{"compound": "tetragonal Cs2RhH5", "space_group": "No. 102", "method": "r2SCAN meta-GGA", "formation energy per atom [eV/atom]": -0.25}
{"compound": "tetragonal Ta2HgAs", "space_group": "No. 129", "method": "r²SCAN+rVV10", "formation energy per atom [eV/atom]": -0.29}